Simulation summary

Calculations on substitutional Bi paired with substitutional Pt (Bi_Si–Pt_Si) in Si (silicon) (lowest-energy structure taken separately for each charge) with DFT-HSE06 (remark: the spin is unsure; it may have changed its form) yield a (+1/0) transition level above the valence band maximum under -2% biaxial (001) in-plane strain, for the lowest-energy orientation of 0.473 eV and a (+1/0) charge transition level above the VBM at +1% strain under uniaxial stress along [110], most favorable defect orientation of 0.495 eV.

With PW6B95-D3(BJ)//ωB97X-D3(BJ), we obtain for the gas-phase formation of Ti(NH2)3F and HF from Ti(NH2)2F2 and NH3 by protonolysis (remark: the same calculation in ωB97M-V missed its lab check on transition metals' reaction enthalpies) a reaction enthalpy ΔH_r (298 K) of 104.9 kJ mol⁻¹.

Calculations on the etch step (*O)2SiF2 + HF(g) → (*O)SiF3 + *OH (HF breaking the Si-O back bond; once the site has reacted with 1 HF) on amorphous SiO2 slab carrying 4.1 F atoms per nm² of surface (Si site with initial bond lengths Si-F 1.56, 1.57 Å and Si-O 1.60, 1.60 Å, breaking the 1.60 Å bond, 1.45 nm² cell) with RPBE//r2SCAN+rVV10 (remark: r2SCAN+rVV10 missed its lab check on barriers; one patch of a glass that a learned potential made; one site of one small amorphous model; the surface is metastable, as it has a lower form) yield an E(TS) − E(adsorbed reactants) of 1.26 eV, a barrier height relative to the separated reactants of 1.41 eV, a backward activation energy E_a,b of 1.38 eV and an effective activation energy E_a,eff (greatest rise from any state to any later state) of 1.41 eV.

With PBEsol ΔSCF on r2SCAN+rVV10 geometries, we obtain for an N atom (bonded to 2 C and W, and to Mg of the surface; one of 2 alike) of intact adsorbed W(NtBu)2(NMe2)2 on bare MgO(100) (coverage 0.57 per nm²) (remark: not checked against measurements) a N 1s core-electron binding-energy shift compared with N bonded to 2 C and W in isolated gas-phase W(NtBu)2(NMe2)2 of -0.93 eV.

Calculations on the NiPr2⁻ + AsH2 fragmentation channel in DEA to gaseous AsH2(NiPr2) with ωB97M-V//ωB97X-D3(BJ) (remark: not checked against measurements) yield a reaction threshold energy from thermochemistry at 0 K of 1.42 eV.

With B2GP-PLYP-D3(BJ)//ωB97X-D3(BJ), we obtain for the gas-phase ion-pair formation e⁻ + TeCl(OtBu) → Te(OtBu)⁺ + Cl⁻ + e⁻ (remark: not checked against measurements) a reaction threshold energy from thermochemistry at 0 K of 7.01 eV.

Calculations on NiCp(NO) adsorbed on Si-terminated NiSi2(111) precovered with 2.6 N(CH3)2 per nm² (1.15 nm² cell) with rev-vdW-DF2 (remark: this method missed its lab check on clean surfaces) yield a binding energy to the surface (negative if bound) of -1.23 eV and a coverage-induced change in adsorption energy from the clean surface (positive if weaker) of 0.32 eV.

With HSE06 ΔSCF on r2SCAN geometries, we obtain for the metal atom (of those within 4 Å) whose 1s level changes most at an O vacancy (charge +2) in InGaZnO4 (amorphous, low density, 4.75 g/cm³) (remark: not checked against measurements; a learned potential made the glass; without the cell's charged background, about 0.2 eV higher per unit of positive charge; some sites aren't minima in HSE06; some sites include a lasting rearrangement of the glass) an avg. ΔBE(In 3d) (13 In sites, vs. mean In BE of the defect-free film) of 0.72 eV, a minimum In 3d core-level binding-energy shift over 13 In sites (relative to the In mean in the defect-free film) of 0.09 eV, a highest In 3d core-level shift among 13 In sites, relative to the mean In 3d binding energy of the defect-free film of 1.17 eV and an avg. ΔBE(In 3d) (4 sites bonded to 5 O, vs. mean In BE of the defect-free film) of 0.69 eV.

With DFT-r2SCAN, we obtain for a Zn atom (bonded to 4 O; 2.09 Å from the defect) at an O vacancy (charge +2; the missing O was bonded to 2 Ga and 1 Zn; nearest metals Ga at 1.9 Å, Zn at 2.1 Å, Ga at 2.6 Å, Ga at 3.4 Å and Ga at 3.4 Å) in amorphous InGaZnO_x (In/Ga/Zn molar ratio 1/4/1) (remark: such values missed their lab check; a learned potential made the glass; includes a lasting rearrangement of the glass) a QCC C_Q for Zn-67 of -25.6 MHz and a quadrupolar asymmetry parameter η_Q of 0.68.

Calculations on a Cr-for-Al substitution (Cr_Al) in AlN (aluminum nitride) (spin state with total moment 2 μB for defect charge +1 and 3 μB for defect charge 0) with HISS (remark: such values missed their lab check) yield an energy released on relaxing charge state +1 from the equilibrium geometry of charge state 0 to its own of 0.96 eV, a dimensionless Huang–Rhys coupling constant S for the defect relaxing in charge state +1 from its charge 0 geometry of 12, an effective harmonic phonon energy of the q = +1 potential energy curve in the +1/0 configuration coordinate diagram of 77 meV, an energy released on relaxing charge state 0 from the equilibrium geometry of charge state +1 to its own of 1.01 eV, a dimensionless Huang–Rhys coupling constant S for the defect relaxing in charge state 0 from its charge +1 geometry of 13 and an effective harmonic phonon energy of the q = 0 potential energy curve in the +1/0 configuration coordinate diagram of 73 meV.

Calculations on wurtzite AlN with C on 4.17% of the anion sites and O on 4.17% of the anion sites (stress-free, Al48C2N44O2 cell, uniform polarization reversal through the layered hexagonal structure) with r2SCAN+rVV10 (remark: not checked against measurements) yield a barrier height for polarization switching of 206.5 meV per formula unit, an energy difference between the reversed and initial states at fixed dopant positions of 0.0 meV per formula unit and a P_s along c (ΔP/2) of 133.8 μC/cm2.

Calculations on CCHC on Ir(100) with rev-vdW-DF2 yield a shortest C–Ir bond length between adsorbate and surface of 1.92 Å, a longest C-C bond length in the adsorbate of 1.43 Å and a C–H bond length in the adsorbate of 1.09 Å.

Calculations on the reactant complex of the gas-phase oxidative addition Ru(Me-amd)2(CO) + N2H4 → Ru(Me-amd)2(NH2)2(CO) (singlet; Me-amd: N,N'-dimethylacetamidinate) with ωB97X-D3(BJ) yield a S − ΣS(free reactants) at 298 K, 1 bar of -182.7 J/(mol K) and a q_Hirshfeld (first reactant fragment) of -0.17 e.

Calculations on a free-standing 0.58 nm diameter [2-1-10] nanowire of Pd2Al3 in P-3m1 (7 atoms per repeat, as Al4Pd3, 300 K, current along the wire) with RPBE on rescaled r2SCAN geometries (remark: not checked against measurements) yield a ballistic-limit conductance (chemical potential shift Δμ = -0.2 eV) of 2.70 G₀, a ballistic-limit conductance (chemical potential shift Δμ = -0.1 eV) of 4.81 G₀, a ballistic-limit conductance (chemical potential shift Δμ = +0.1 eV) of 4.54 G₀ and a ballistic-limit conductance (chemical potential shift Δμ = +0.2 eV) of 4.09 G₀.

Calculations on an O atom (bonded to 1 In, 1 Ga and 1 Zn; 2.71 Å from the defect) at an O vacancy holding one H (charge -1; as H on metal; the missing O was bonded to 2 In, 1 Ga and 1 Zn; nearest metals In at 1.7 Å, Ga at 1.8 Å, Zn at 2.3 Å, In at 2.5 Å and Zn at 3.8 Å) in amorphous InGaZnO_x (In/Ga/Zn molar ratio 4/1/1) with DFT-r2SCAN (remark: not checked against measurements; a learned potential made the glass; metals trap two of the electrons, and in HSE06 such forms are almost never as stable as charge +1; without the cell's charged background, about 0.2 eV higher per unit of positive charge; with the core hole its sign may differ) yield an O 1s binding energy shift in the initial-state approximation, relative to the O mean in the pristine film of 0.19 eV and an initial-state ΔBE(O 1s) vs. the same atom without the defect of -0.10 eV.

Calculations on near-interface N vacancy in Al2SiO5/GaN(0001) (4.1 Å into the GaN from interface 1, the Ga face, (0001), of GaN against Al2SiO5, total charge +1, reaction: the N vacancy + H2 → 2 H on its cations) with DFT-HSE06 (remark: one path at one site in one model; the H2 is bound to the site; not checked against measurements) yield an energy change of the reaction (products minus reactants) of -1.75 eV.

With r2SCAN+rVV10, we obtain for a surface O atom (bonded to H and Zn, and to Si of the adsorbate; donating an H bond to O; 0.6 Å above the adsorbate-free surface's top heavy atom) beside intact adsorbed SiH2I2 on hydroxylated wurtzite ZnO(0001) surface with 5.6 OH per nm² in bridge sites (at a coverage of 0.92/nm²) (remark: the slab has an unscreened polarization field; at best metastable, as a reacted form is lower; a bond of the surface opens) a d_O-H of 1.01 Å, a d_O-Zn of 2.04 Å, a length of the O-Si bond to the adsorbed species of 1.73 Å and a H-to-acceptor separation in the H bond donated to oxygen of 1.58 Å.

Calculations on the aqueous reaction CH3C(O)OOH + H16GeO2Si9 (SMILES O[Si]1(O)[SiH]2[SiH2][SiH]3[SiH2][SiH]([SiH2]2)[SiH2][GeH]1[SiH2]3) → CH3COOH + H16GeO3Si9 (SMILES O[Si]1(O)[O][GeH]2[SiH2][SiH]3[SiH2][SiH]([SiH2][SiH]1[SiH2]3)[SiH2]2) (undissociated molecules at 1 mol/L in pure water, no explicit solvent) with r2SCAN-D4/SMD//B3LYP-D4 (remark: checked against only a few measurements) yield a Gibbs free energy change for the reaction at 25 °C of -432.9 kJ mol⁻¹.

Calculations on Pb on Al's site in Al4Sb3As in P-43m (an ordered alloy, in the growth that favours it most, with chemical potentials relative to the elements of -0.07 eV for Pb and -0.48 eV for Al) with r2SCAN+rVV10 with HSE06 band edges (remark: not checked against measurements) yield a formation energy in the +1 charge state with the Fermi level at the valence band maximum of 0.19 eV, a formation energy in the 0 charge state with the Fermi level at the valence band maximum of 1.19 eV, a formation energy in the -1 charge state with the Fermi level at the valence band maximum of 2.52 eV and a formation energy with the Fermi level at midgap of 0.90 eV.

Calculations on ZnO (P63mc) with Ce on 2.78% of the Zn sites (1.2×10²¹ cm⁻³) (periodic array of neutral dopants, at the undoped r2SCAN lattice, site symmetry m, no spin-orbit coupling) with HSE06 on r2SCAN geometries (remark: not checked against measurements; another form is close in energy, and other methods may prefer it) yield an electron Fermi energy (E_F − E_c) from the unperturbed host band structure at the same carrier concentration of 1.175 eV and a DOS at the Fermi level in the rigid-band approximation (undoped host, same electron density) of 1.9e+21 per eV per cm³.

With DFT-HSE06, we obtain for a Ru-for-Ga substitution (Ru_Ga) in GaN (gallium nitride) (charge +2, spin 1/2, about Cs symmetry, nucleus: Ga with 4 N at 1.93 to 2.03 Å, 3.26 Å from the atom with the most spin) (remark: the isotropic part lacks core polarization) a ⁶⁹Ga isotropic hyperfine coupling of 9.60 MHz and an axial hyperfine coupling constant b of ⁶⁹Ga (with A∥ = a + 2b) of 6.30 MHz.

With harmonic transition-state theory on optB88-vdW//rev-vdW-DF2, we obtain for the reaction SiH3Cl* → SiH3* + Cl* on Ni/Si-terminated NiSi(111) precovered with 6.9 Cl per nm² (1.16 nm² cell) (remark: the same calculation in rev-vdW-DF2 missed its lab check on clean surfaces' barriers; the surface itself rearranges; the layer rearranges into a higher form than its reference, and a lower one may exist; DFT didn't follow the whole path) a log10 of the forward rate coefficient in s⁻¹ at 200 °C of -8.6, a log10 of the forward rate coefficient in s⁻¹ at 300 °C of -5.4, a log10 of the forward rate coefficient in s⁻¹ at 400 °C of -3.1 and a log10 of the reactive uptake coefficient at 300 °C, excluding site blocking by the layer of -17.1.

With DFT-r2SCAN, we obtain for S diffusion along the Σ13 (431)[-111] symmetric tilt grain boundary in fcc Cu (remark: this method missed its lab check) an E_seg relative to the most stable bulk Cu site (negative = bound) of -1.09 eV.

Calculations on the reaction Mo(C6H6)* → Mo(cyclo[CCHCHCHCHCH])* + H* on Si-terminated Mo5Si3(110) with r2SCAN+rVV10//rev-vdW-DF2 (remark: the same calculation in rev-vdW-DF2 missed its lab check) yield an E_a from the adsorbed reactant of 1.72 eV.

With ωB97M-V/SMD//B3LYP-D4, we obtain for the first intermediate in the aqueous oxidation of the Si-Ge bond of SiH2(OH)-GeH3 (a cluster model of SiGe) by peracetic acid with HF (3 further explicit waters, etchant at 1 mol/L, its parts already together, multistep oxidation; at this point: adduct) a Wiberg bond index (WBI) for the Si-Ge bond to the departing group of 0.97, an intrinsic atomic orbital (IAO) charge on the Si center of 0.92 e, an IAO partial charge of the leaving germanium atom of 0.18 e and a Wiberg bond index of the newly formed Si–F bond of 0.49.

With rev-vdW-DF2//r2SCAN+rVV10, we obtain for the reaction F(g) → F(surface) on hexagonal 4H-SiC(11-20), initially bare, with F adsorbed at 14.9 per nm² (1.07 nm² surface cell) (remark: r2SCAN+rVV10 missed its lab check on metals; a rebuilt layer, which a real surface needn't reach) a coverage-averaged reaction energy, 0 → this coverage of -5.38 eV.

With rev-vdW-DF2, we obtain for the reaction Ni(iPr-dad)* → Ni* + iPr-dad* on Al-terminated NiAl(100) (iPr-dad: 1,4-diisopropyl-1,4-diazabutadiene) (remark: the saddle has no imaginary mode on a rigid slab; the barrier may be too low, as DFT didn't follow the whole path; an earlier saddle may be higher) a Ni-C bond length in the transition state (breaking bond) of 2.92 Å, a net Bader charge of the adsorbate at the transition state of -4.54 e and a ΔE_ZPE‡ for the forward reaction of -0.08 eV.

With r2SCAN ΔSCF on r2SCAN+rVV10 geometries, we obtain for a surface O atom (bonded to O and 3 La; 1.4 Å below the adsorbate-free surface's top heavy atom) beside reacted ClF3 (split into ClF (on La) and 2 × F (on La)) on adsorbate-free hexagonal La2O3(0001) (at a coverage of 0.83/nm²) (remark: its lab check passed, but had no case like this; the substrate's O line converged slowly; other products may be lower) an initial-state contribution to the O 1s core-level shift relative to the substrate peak of 2.60 eV.

Calculations on the reaction Ta(N(CH3)2)2* → Ta(N(CH3)2)* + N(CH3)2* on Al-terminated Al3Ta(110) precovered with 17.2 Al per nm² (surface cell area 1.4 nm²) with r2SCAN+rVV10//rev-vdW-DF2 (remark: the same calculation in rev-vdW-DF2 missed its lab check on clean surfaces' barriers; the surface itself rearranges; an adsorbed state may be short-lived; a lower path, on which other bonds change too, may exist) yield a reverse barrier referenced to the products adsorbed separately of 1.21 eV.

Calculations on a Mg-for-Al substitution paired with a N-for-O substitution (Mg_Al–N_O) in α-alumina in No. 167 (charge 0, spin 1, about C1 symmetry, nucleus: Al with 5 O at 1.80 to 1.94 Å and 1 N at 2.25 Å, 2.25 Å from the atom with the most spin) with DD-PBE0 on HSE06 geometries (remark: the isotropic part lacks core polarization) yield an a_iso(²⁷Al) of -11.0 MHz and an axial part b of the aluminum-27 hyperfine interaction (A∥ = A_iso + 2b) of 2.27 MHz.

Calculations on CH2 adsorbed on Ru(0001) precovered with 1.3 dmpd per nm² (1.59 nm² cell, dmpd: 2,4-dimethylpentadienyl) with rev-vdW-DF2 (remark: this method missed its lab check on clean surfaces; the clean surface's cell may differ in width) yield a coverage-induced change in adsorption energy from the clean surface (positive if weaker) of 0.02 eV.

With r2SCAN+rVV10, we obtain for Al2SSe2 quintuple layer of α-In2Se3 type (Se-Al-Se-Al-S from the top) (polar form = the one with the fourfold metal at the bottom, this one polar too but AbBaC-stacked, on a lattice relaxed for itself) (remark: not checked against measurements) a total-energy difference E − E(polar) of -4.96 meV per 5-atom cell.